Computed values

[DFT (r2SCAN)] single interstitial Be atom in a-Si3N4, charge +2, mean over cells' lowest sites (remark: this method missed its lab check; a learned potential made the glass; the guest binds to a flaw of the glass in some cells): separation of the beryllium atom from its closest neighbor = 1.62 angstrom
[DFT (r2SCAN)] InP (F-43m, no. 216), Be substituting for In at the In core of a 30° Shockley partial, Burgers vector 1/6⟨112⟩, line along ⟨110⟩, glide plane (111), core structure: glide set, with its core atoms paired along the line, one defect per 16.7 Å of line: shortest bond length of Be at the dislocation core in the +1 charge state = 2.14 angstrom, q_Löwdin(Be) at the dislocation core, defect charge q = +1 = 1.36 e, lowest-energy site to core center distance (q = +1) = 0.9 angstrom, Voronoi excess volume, before segregation, of its most favourable core site at charge +1 = 5.0 %
[DFT (r2SCAN)] GaP (F-43m, no. 216), Be replacing Ga at a full screw dislocation, Burgers vector 1/2⟨110⟩, line along ⟨110⟩, core structure: glide set, reconstructed with a double period, one defect per 15.4 Å of line: shortest bond length of Be at the dislocation core in the -1 charge state = 2.14 angstrom, q_Löwdin(Be) at the dislocation core, defect charge q = -1 = 1.38 e, lowest-energy site to core center distance (q = -1) = 2.7 angstrom, Voronoi excess volume, before segregation, of its most favourable core site at charge -1 = -0.3 %
[DFT (r2SCAN)] GaAs (F-43m, no. 216), Be substituting for Ga at the Ga core of a 90° Shockley partial, Burgers vector 1/6⟨112⟩, line along ⟨110⟩, glide plane (111), core structure: glide set, with the double-period reconstruction, one defect per 16.0 Å of line: shortest bond length of Be at the dislocation core in the +1 charge state = 2.19 angstrom, q_Löwdin(Be) at the dislocation core, defect charge q = +1 = 1.34 e, lowest-energy site to core center distance (q = +1) = 3.5 angstrom, Voronoi excess volume, before segregation, of its most favourable core site at charge +1 = 3.8 %